When Zn3MgSTe3 (R3m) is calculated with TPSSh, the theoretical Eg is 1.9 eV.
As measured, unstrained MgSe (zinc blende, F-43m) has a band gap of 4.05 eV (300 K). When NiAs-type MgSe (P63/mmc) (+2% biaxial strain in the (0001) plane) is calculated with HLE17, the theoretical Eg is 2.8 eV.
When RhPdCa2 (Fm-3m) is calculated with HSE06 hybrid DFT, the theoretical Eg is 0.0 eV.
When BiCaSrSbO6 (R3) is calculated with QSGW, the theoretical Eg is 4.7 eV.